DFT results

Calculations on TaWAs2 (Pmm2) with PBEsol yield a lowest zone-center optical phonon frequency (negative if imaginary) of 74.80 cm⁻¹.
Calculations on Cu3Au-type PtCu3 with PBE yield a lowest zone-center optical phonon frequency (negative if imaginary) of 134.8 cm⁻¹.
With PET-OMAD-S (machine-learned potential), we obtain for orthorhombic TiAl2 (Cmmm, orthorhombic) (-3.6% biaxial strain parallel to (001)) a lowest zone-center optical phonon frequency (negative if imaginary) of 222.2 cm⁻¹.
Calculations on hexagonal close-packed nickel (under biaxial strain of +3% in the (0001) plane, other dimensions fixed) with EAM (force field) yield a lowest zone-center optical phonon frequency (negative if imaginary) of 141.6 cm⁻¹.
With PET-OMAD-S (machine-learned potential), we obtain for InAs2AlN4 (P3m1) a lowest zone-center optical phonon frequency (negative if imaginary) of 75.08 cm⁻¹.
Calculations on tetragonal SrPbTiSnO6 (P4mm, tetragonal) with PBEsol yield a lowest zone-center optical phonon frequency (negative if imaginary) of -101.5 cm⁻¹ and a mean high-frequency relative permittivity of 5.920.
Calculations on trigonal TaNbC (P3m1, trigonal) with SevenNet-l3i5 (machine-learned potential) yield a lowest zone-center optical phonon frequency (negative if imaginary) of 148.5 cm⁻¹.
Calculations on monoclinic SiGe (P21/m, monoclinic) (under biaxial strain of +2% in the (001) plane, other dimensions fixed) with Tersoff (force field) yield a lowest zone-center optical phonon frequency (negative if imaginary) of 124.5 cm⁻¹.
Calculations on rhombohedral NaSbTe2 (R-3m, rhombohedral) ([0001] axis strained by +3.6%, remaining dimensions unchanged) with PBEsol yield a lowest zone-center optical phonon frequency (negative if imaginary) of 80.05 cm⁻¹.
Calculations on cubic B4N3P (P-43m, cubic) with PET-OMAD-S (machine-learned potential) yield a lowest zone-center optical phonon frequency (negative if imaginary) of 467.5 cm⁻¹.
Calculations on rhombohedral Ru2CoPdSi8 (R3m, rhombohedral) with MACE-MPA-0 (machine-learned potential) yield a lowest zone-center optical phonon frequency (negative if imaginary) of 42.36 cm⁻¹.
Calculations on tetragonal GaAlN2 (P4/mmm, tetragonal) with PW91 yield a lowest zone-center optical phonon frequency (negative if imaginary) of 228.3 cm⁻¹.